Calculated properties

At the harmonic transition-state theory on RPBE//rev-vdW-DF2 level, the reaction CNH2* → NH2* + C* on W(110) shows a log10 of the forward rate constant in s⁻¹ at 200 °C of 4.4, a log10 of the forward rate constant in s⁻¹ at 300 °C of 6.0, a log10 of the forward rate constant in s⁻¹ at 400 °C of 7.2 and a log10 of the reverse rate constant in s⁻¹ at 300 °C, per site at unit coverages of -0.5.

At the r2SCAN meta-GGA level, an O atom (bonded to 1 In, 1 Ga and 1 Zn at 1.85 to 2.14 Å) in amorphous phase of In-Ga-Zn-O with 4:2:3 cation stoichiometry (undefected host, quenched structure no. 3) (remark: such values missed their lab check; a learned potential made the glass) shows a ¹⁷O NMR quadrupolar coupling parameter C_Q of 4.53 MHz and a η$_{Q}$ of 0.20.

At the r²SCAN on r²SCAN+rVV10 geometries level, intact adsorbed SiMe3(NMe2) on clean amorphous InGaZnO$_{4}$ (adsorbate coverage of 0.86 per nm²) (remark: one small patch, and a learned potential made the glass) shows an adsorbate-induced VL shift vs. the surface before adsorption of -1.21 eV.

According to RPBE//r²SCAN+rVV10, the reaction SiH3* + H* → SiH2* + H2(g) (elimination from an adsorbed fragment; the group's H leaves with the other site's H) at two bonded surface atoms (Ge-SiH3 and Ge-H) on otherwise H-terminated Ge(110) (cell cross-section 1.36 nm² parallel to the surface) (remark: not checked against measurements; other bonds change too) has a ΔE to the non-interacting products (reaction energy) of 1.10 eV, a reaction energy ΔE before by-product desorption, products adsorbed of 1.12 eV and an energy of desorption of the gaseous product of -0.02 eV.

At the RPBE//rev-vdW-DF2 level, the reaction Ta((CH3)3CN)(NH)* → Ta((CH3)3CNH)N* on N-terminated ε-TaN(10-11) shows an energy barrier for the surface reaction from the adsorbed initial state of 1.59 eV.

At the r²SCAN+rVV10 on r²SCAN geometries level, a single Zn interstitial in amorphous sp² BN (average of the lowest-energy sites of the cells) (remark: not checked against measurements; the glass is a bond-switching model) shows a (0/2+) CTL above the VBM of 0.40 eV.

According to HSE06 + Boltzmann transport with a constant mean free path, ZrPtSi [Pnma] (r2SCAN structure, axes b < a < c) (remark: the same calculation in r2SCAN missed its lab check; its Fermi surface is small, so slight doping could change this greatly; the mean Hall coefficient's sign depends on the scattering that is assumed) has a low-field Hall coefficient R$_{0}$ for H ∥ a at T = 295 K of -185 ×10⁻¹⁰ m³/C, a weak-field ordinary Hall coefficient at 295 K with the magnetic field along the b axis of 66.5 ×10⁻¹⁰ m³/C, a low-field ordinary Hall coefficient R$_{H}$ at 295 K for B ∥ c of 99.2 ×10⁻¹⁰ m³/C and an orientation-averaged normal Hall coefficient at 295 K (low field, negative for n-type conduction) of -6.40 ×10⁻¹⁰ m³/C.

At the harmonic transition-state theory on optB88-vdW//rev-vdW-DF2 level, bond scission in adsorbed MoO(N(CH$_{3}$)$_{2}$) yielding the adsorbates MoO and N(CH$_{3}$)$_{2}$ on the Mo(321) facet (remark: the same calculation in rev-vdW-DF2 missed its lab check on barriers) shows a log10 of the forward rate constant in s⁻¹ at 200 °C of 6.6, a log10 of the forward rate constant in s⁻¹ at 300 °C of 7.7, a log10 of the forward rate constant in s⁻¹ at 400 °C of 8.5 and a log10 of the reverse rate constant in s⁻¹ at 300 °C, per site at unit coverages of 3.1.

According to PBE0-D3(BJ)//ωB97X-D3(BJ), the reaction SiH$_{2}$Cl$_{2}$(g) + Si$_{2}$H$_{6}$(g) → SiH$_{3}$SiHCl$_{2}$(g) + SiH$_{4}$(g) (remark: not checked against measurements) has an enthalpy of reaction at 298 K of 0.3 kJ mol⁻¹.

According to DD-r²SCAN + one-dimensional multiphonon theory with HSE06 coupling, the $\mathrm{Re_{Hf}}$ defect in baddeleyite-type HfO$_{2}$ (total magnetic moment 2 μB for q = +1 and 3 μB for q = 0) (remark: a lower electronic state was found; other routes probably dominate; depends on where the coupling is taken; such values missed their lab check badly, and real capture can be far faster) has a direct MPE electron capture cross section at 300 K (initial charge +1) of 2.9e-19 cm².

At the rev-vdW-DF2 level, the decomposition step of surface-bound cyclic C(CH$_{2}$CH$_{3}$)CH$_{2}$CH$_{2}$CH$_{2}$CH$_{2}$ to cyclic C(CH$_{2}$CH$_{3}$)CH$_{2}$CH$_{2}$CH$_{2}$CH plus adsorbed H on Ru(10-15) shows a C-H separation at the saddle point for the dissociating bond of 1.44 angstrom, an absolute value of the transition-state imaginary frequency, frozen slab of 692 1/cm, a q$_{ads}$(TS), net Bader charge of -0.15 e and a zero-point energy contribution to the forward activation barrier of -0.09 eV.

At the ωB97M-V//PBE0-D3(BJ) level, the gas-phase reaction La(NHtBu)3 → La(NHtBu)2 + NHtBu (remark: not checked against measurements) shows a ΔH$_{diss}$(298 K) of the bond of 376.9 kJ mol⁻¹, a Δ$_{r}$G (298 K, 1 bar) of 316 kJ mol⁻¹, a Δ$_{r}$G (500 K, 1 bar) of 271 kJ mol⁻¹ and a Δ$_{r}$G (700 K, 1 bar) of 226 kJ mol⁻¹.